## dissociation step *CH2NH2 → *CH2 + *NH2 on the (321) facet of Mo
harmonic transition-state theory on RPBE//rev-vdW-DF2 results
log10 of the forward rate constant in s⁻¹ (200 °C): 6.5
log10 of the forward rate constant in s⁻¹ (300 °C): 7.6
log10 of the forward rate constant in s⁻¹ (400 °C): 8.5
log10 of the backward rate constant in s⁻¹ (300 °C, per site at unit coverages): -2.8

## conversion of adsorbed CH2CH2OH and adsorbed oxygen into adsorbed CHCH2OH and adsorbed OH on Ru(0001)
harmonic transition-state theory on RPBE//rev-vdW-DF2 results
log10 of the forward rate constant in s⁻¹ (200 °C, per site at unit coverages): -0.6
log10 of the forward rate constant in s⁻¹ (300 °C, per site at unit coverages): 1.8
log10 of the forward rate constant in s⁻¹ (400 °C, per site at unit coverages): 3.5
log10 of the backward rate constant in s⁻¹ (300 °C, per site at unit coverages): 5.0